Simulation summary

amorphous silicon nitride with 20 at.% incorporated H (SiN:H, simulated as Si44N62H26), reaction Si-N + HF → Si-F + H-N of one molecule with one Si-N bond, at one 1.8 Å bond picked as typical, with the attacked Si bonded to 4 N, and the leaving N to 3 Si at angles of 113° and 140° to the bond | r2SCAN on r2SCAN+rVV10 geometries (remark: the same calculation in r2SCAN+rVV10 missed its lab check on reaction energies; the glass is a bond-switching model; the attacked bond doesn't fully break) | product-state energy with the free molecule plus empty glass as the zero of energy (negative = more stable): 0.62 eV
three-step thermal Ru ALD (Ru(DMBD)(CO)3 → O2 → CH3OH) on Ru(0001), doses: 10 Pa for 2 s then 100 Pa for 10 s then 100 Pa for 10 s, with 5 s purges, dmbd: 2,3-dimethylbutadiene | a mean-field microkinetic model on optB88-vdW//rev-vdW-DF2 (worse than guessing on published processes) (remark: this model missed its lab check; the model has no sink for the precursor's carbon, so any that stays limits growth) | bottom of the ALD process temperature window, scan of 50–400 °C: 200 °C